{"compound": "a single Ir adatom at an A step (with a square microfacet), with Co in every second site of its edge, of Ir(111)", "method": "transition-state theory on r²SCAN+rVV10 with PBEsol's prefactor", "remark": "this method missed its lab check on barriers; the adatom is metastable, as it's lower once it enters or rearranges the surface; the added element's arrangement is assumed", "rate per path of descending the step by a hop (25 °C) [s⁻¹]": 0.0077, "rate per path of descending the step by a hop (100 °C) [s⁻¹]": 6.1, "rate per path of descending the step by a hop (250 °C) [s⁻¹]": 12000, "rate per path of descending the step by a hop (400 °C) [s⁻¹]": 850000}
{"compound": "adsorbed Au monomer at a type-B step (triangular microfacet) on Cu(111)", "method": "transition-state theory on r²SCAN+rVV10", "remark": "this method missed its lab check on barriers", "rate per path of descending the step by a hop (25 °C) [s⁻¹]": 37000, "rate per path of descending the step by a hop (100 °C) [s⁻¹]": 1.2e+06, "rate per path of descending the step by a hop (250 °C) [s⁻¹]": 6.5e+07, "rate per path of descending the step by a hop (400 °C) [s⁻¹]": 5.9e+08}